Computed values

Crystal, Space group, Theory, N(E) within ~0.4 eV of E_F [states/eV per atom]
antiperovskite La3AlC, -, N12-SX, 0.499
Lu3S4, No. 12, BEEF-vdW, 0.240